Simulation summary

Q: What does r2SCAN+rVV10 give for triclinic RbS3 in P-1?
A: The hole mass (at 13° from [111]) is 1.2 m_e, the hole mass (at 24° from [11−1]) is 6.1 m_e and the hole mass (at 5° from [1−11]) is 9.7 m_e.

Task: estimate the r2SCAN+rVV10 result for monoclinic NpBi2Rb3Te6 in C2/m.
Answer: hole mass (at 7° from [101]) 7.0 m_e, hole mass (at 13° from [10−1]) 27 m_e and hole mass (along b) 48 m_e